Simulation summary

Calculations on KNaBaSrIr6Ge6 (Pmm2) with r²SCAN yield a magnetic moment of 0.0 μB per atom.

With r2SCAN+rVV10, we obtain for RuNbS4 (Imm2, No. 44) a magnetic moment of 0.0 μB per atom.

Calculations on BePt2Si (Pmn2_1, No. 31) with r²SCAN yield a magnetic moment of 0.0 μB per atom.

Calculations on SrCu2B2O6 (I-42m, No. 121) with r2SCAN+U yield a magnetic moment of 0.0 μB per atom.

With r²SCAN, we obtain for Cu3Ge (Pm-3m, No. 221) a magnetic moment of 0.0 μB per atom.

With r²SCAN, we obtain for Y4O5 (P-1, No. 2) a magnetic moment of 0.0 μB per atom.

Calculations on Nb8Si (P4bm, No. 100) with r²SCAN yield a magnetic moment of 0.0 μB per atom.

Calculations on Zn2Sb2S5 (P2, No. 3) with r2SCAN+rVV10 yield a magnetic moment of 0.0 μB per atom.